First-principles data

SrPtGe in P213, no. 198
functional: r²SCAN
plasma frequency ωp: 2.7 eV
rms electron speed at EF: 0.61 ×10⁶ m/s
ω_log: 11 meV
α²F(ω)/ω-weighted RMS phonon energy: 15 meV
λ⟨ω²⟩: 43 meV²
phonon energy at which the cumulative electron-phonon coupling λ(ω) reaches half its total: 12 meV

chalcopyrite CdSiAs2
functional: r²SCAN
constant-volume temperature coefficient of the bandgap at 300 K: -0.21 meV/K
fixed-lattice el-ph contribution to ΔEg(ZPR): -37 meV
phonon-induced band gap shift at 300 K (fixed lattice, including zero-point motion): -79 meV